First-principles data

| formula | space group | theory | result |
|---|---|---|---|
| SnPd$_{3}$Sr | Imma | r2SCAN | calculated energy gap 0.00 eV |
| NiPd2Zn4 | I4/mmm | r2SCAN | σ$_{abs}$/V for a small spherical nanoparticle in water at λ = 400–700 nm 26 μm²/μm³; σ$_{abs}$/V for a small spherical nanoparticle in water at λ = 700–1350 nm 4.6 μm²/μm³ |
| InAuTe | P3m1 | HSE06 | calculated energy gap 0.00 eV |
| Pd$_{2}$RuSc$_{3}$Ge$_{3}$ | Amm2 | r2SCAN | magnitude of e²qQ/h at the Pd site 59.7 MHz; highest NQR transition frequency for Pd 16.2 MHz |
| Li3LaI6 | C2 | r²SCAN+rVV10 shifted to the HSE06 gap | n$_{∞}$ 2.03; electronic dielectric constant 4.12; RI at 589 nm 2.10; long-wavelength birefringence 0.022; birefringence value (Δn) at λ = 589 nm 0.026; Abbe number 19 |
| FeZn$_{4}$Se$_{5}$ | Cm | r2SCAN | nearest-neighbour Fe–Se distance 2.44 Å; nearest-neighbour Zn–Se distance 2.45 Å |
| Zn$_{2}$Cu$_{10}$Y | Fmmm | r2SCAN | imaginary dielectric function ε$_{2}$ (interband only) at 0.5 eV 139; imaginary dielectric function ε$_{2}$ (interband only) at 0.75 eV 84; imaginary dielectric function ε$_{2}$ (interband only) at 1 eV 47; imaginary dielectric function ε$_{2}$ (interband only) at 1.25 eV 32; imaginary dielectric function ε$_{2}$ (interband only) at 1.5 eV 20; imaginary dielectric function ε$_{2}$ (interband only) at 2 eV 10 |
| AlCuHf$_{4}$N$_{2}$ | P-6m2 | r2SCAN | nearest-neighbour Hf–N distance 2.23 Å; nearest-neighbour Hf–Cu distance 2.78 Å; nearest-neighbour Hf–Al distance 2.93 Å |
| LiKIBr | P3m1 | r²SCAN shifted to the HSE06 gap+SOC | absorption threshold for vertical transitions at α = 1 μm⁻¹ 5.20 eV; calculated absorption threshold measured from the band-gap energy 0.05 eV; absorption threshold for vertical transitions at α = 10 μm⁻¹ 6.01 eV; α at 589 nm (direct transitions only) 0.00 per μm; photovoltaic efficiency limit of a 0.5 μm film from direct optical transitions 0.0 % |
| TaTiS$_{3}$ | P2$_{1}$/m | r2SCAN | free-carrier plasma frequency 2.48 eV; root-mean-square Fermi velocity 3.32 ×10⁵ m/s; ρ$_{0}$ × λ 27.8 ×10⁻¹⁶ Ω m²; smallest intraband plasma frequency 2.13 eV; maximum plasma frequency 2.68 eV; resistivity–mean free path product along the best axis 22.8 ×10⁻¹⁶ Ω m² |
| Rb2EuMgBi2 | P-4m2 | r²SCAN+rVV10 | principal EFG component V$_{zz}$ at the Bi site -49.9 ×10²¹ V/m²; Bi quadrupolar asymmetry parameter η$_{Q}$ 0.63; magnitude of e²qQ/h at the Bi site 509 MHz; highest NQR transition frequency for Bi 82.1 MHz |
| C$_{14}$H$_{17}$BrN$_{2}$ | P2$_{1}$ | r²SCAN+rVV10 | enthalpy of formation -0.10 eV atom⁻¹ |
| Ga$_{2}$MgBiO$_{6}$ | C2/c | r2SCAN | n-type DOS effective mass 1.1 m_e; conduction-band effective DOS at 300 K 3e+19 cm^-3; splitting between the lowest CB and the next like-spin CB 0.31 eV; effective hole mass 7.0 m_e; m$_{h}$* (DOS) 6.8 m_e; valence band effective density of states N$_{v}$ at 300 K 4.5e+20 cm^-3 |
| C10H16Cl4N6Pd | P-1 | r²SCAN+rVV10 | occupation n_1s per H atom 0.5; centre of gravity of the occupied H 1s states with respect to the top of the valence band -7.12 eV; occupation n_3p per Cl atom 5.5; centre of gravity of the occupied Cl 3p states with respect to the top of the valence band -2.67 eV |
| Zr$_{2}$Ba$_{3}$Se$_{7}$ | I4/mmm | r²SCAN+rVV10 | energy separation between the two highest valence bands 0.04 eV |
| N2O3 | P212121 | r²SCAN+rVV10 | dE_g/dP -37.4 meV/GPa; calculated band-gap deformation potential dE_g/d ln V 0.39 eV; calculated dE_g^dir/d ln V 0.32 eV; hydrostatic bulk modulus 10.4 GPa |